compound & symmetry & case & functional & remark & result \\
\hline
AgCuF$_{6}$ & R$\bar{3}$ & - & HISS & - & hole eff. mass (directional harmonic avg.) 0.997 m_e; maximum local spin moment 1.321 μB \\
Mg$_{4}$Co & I4/m & - & r²SCAN & - & a 7.674 angstrom; lattice parameter c 3.117 angstrom \\
Sc$_{3}$RuGa$_{2}$Al$_{3}$(10$\bar{1}$0) surface & P$\bar{6}$2m & 11.4 Å thick film & HSE06 & - & WF 3.71 eV \\
Hf$_{2}$ZrCoCu$_{2}$Al$_{3}$(110) surface & Amm2 & 3.7 Å thick film & HSE06 & - & electron affinity 3.80 eV \\
LaYMn$_{4}$Si$_{4}$ & P4/mmm & neutral Si-on-Mn antisite, 30-atom host supercell, chemical potentials taken from the elemental phases & r²SCAN & - & E$_{f}$ 0.58 eV \\
ordered Sn$_{0.25}$Si$_{0.75}$ & P3m1 & neutral Si-site vacancy (site 4 of 9), 36-site supercell & r²SCAN & - & average outward displacement of the defect's nearest neighbors 0.001 angstrom; largest displacement of a host atom 0.237 angstrom \\
SrIrBN(100) surface & P4/nmm & 9.4 Å thick film & r2SCAN+SOC & - & WF 3.65 eV \\
AgRh$_{3}$Ni$_{4}$Pt & Cm & - & HSE06 & doubtful: the cell isn't fully relaxed & D(E) averaged from about 0.4 eV below to about 0.4 eV above E$_{F}$ 0.427 states/eV per atom; spin polarization around the Fermi energy -42.05 %; maximum local spin moment 1.289 μB; ΔE$_{mix}$ vs. Fmm2 AgRh$_{3}$Pt$_{5}$ and Fmm2 AgRh$_{3}$Ni$_{5}$ -53.99 meV atom⁻¹ \\
CaPt$_{2}$GeSi & P4/nmm & neutral Pt-on-Si antisite, 30-site supercell & r²SCAN & - & average outward displacement of the defect's nearest neighbors 0.221 angstrom; largest displacement of a host atom 0.258 angstrom \\
wurtzite-derived Zn$_{2}$PN$_{3}$ & - & Pb-for-Zn substitution, substitution level 1/12 & r²SCAN & - & ΔE$_{sub}$ 3.82 eV \\
Y$_{8}$P$_{3}$Se$_{4}$S & R$\bar{3}$m & neutral native P interstitial, 32-site supercell & MVS & - & D(E) averaged from about 0.4 eV below to about 0.4 eV above E$_{F}$ 0.251 states/eV per atom \\
Cd$_{7}$S$_{4}$Se$_{3}$ & R3 & As-for-S substitution (site 1 of 2), substitution level 1/8 & HSE06 & doubtful & net spin magnetization integrated over the cell 0.960 μB; maximum local spin moment 0.188 μB \\
Pt2AuAg3 & P-3m1 & - & r²SCAN & - & E$_{form}$ -0.07 eV/atom \\
Ti$_{3}$MoRh & Cmcm & - & TM & doubtful: it includes the strain energy of another functional's geometry & E$_{form}$ -0.41 eV/atom \\
YTaN2 & P63/mmc & (11-20) surface, 7.9 Å film & PBEsol & - & D(E) averaged from about 0.2 eV below to about 0.2 eV above E$_{F}$ 0.395 states/eV per atom \\
Pd$_{6}$CuBi & P4/mmm & Sb-for-Bi substitution, substitution level 1/4 & PBEsol & - & ΔE$_{sub}$ -0.64 eV \\
ordered Zn$_{0.5}$Hg$_{0.5}$S$_{0.5}$Se$_{0.5}$ & Cc & - & PBEsol & doubtful: the gap is so narrow that the bands may be inverted & electron effective mass 0.03 m_e \\
Ba2Sr2O3 & Cmm2 & - & PBEsol & - & Voigt–Reuss–Hill shear modulus 12.14 GPa; VRH Young's modulus 32.98 GPa; highest zone-center phonon frequency of the computed cell 349.0 cm^-1; ΔE$_{mix}$ vs. P$\bar{4}$3m Ba$_{4}$O$_{3}$ and P$\bar{4}$3m Sr$_{4}$O$_{3}$ 8.759 meV atom⁻¹; Poisson's ratio (Voigt–Reuss–Hill average) 0.358; aggregate compressional wave velocity V$_{P}$ 3.622 km/s \\
Mn5Si3 & P63/mcm & Fe substituting for Mn (15-fold site), 1 in 20 & r²SCAN & doubtful: it includes the strain energy of another functional's geometry & ΔE$_{sub}$ 0.20 eV \\
CaMnSb$_{2}$(100) surface & P4/nmm & 8.6 Å thick film & mBEEF & not the ground state & calculated E$_{gap}$ 0.00 eV \\
RuCoNi$_{2}$ & R$\bar{3}$m & - & optB86b-vdW & - & D(E) averaged from about 0.2 eV below to about 0.2 eV above E$_{F}$ 1.374 states/eV per atom; mean Fermi velocity ⟨v$_{F}$⟩ 2.820 10⁵ m/s; spin polarization around the Fermi energy -34.32 %; maximum local spin moment 1.636 μB \\
Y2MnAsO8 & I-4m2 & (100) surface, 10.6 Å film & LDA & - & electron affinity 5.41 eV \\
Ti$_{5}$AlSb$_{2}$(101) surface & I4/mcm & 6.9 Å thick film & vdW-DF-cx & doubtful: it includes the strain energy of another functional's geometry & specific surface energy 1.97 J/m² \\
CsHPtF$_{6}$ & C2 & Fe-for-Pt substitution, substitution level 1/4 & HSE06 & - & calculated E$_{gap}$ (HOMO-LUMO) 1.517 eV; net spin magnetization integrated over the cell 4 μB; maximum local spin moment 3.273 μB \\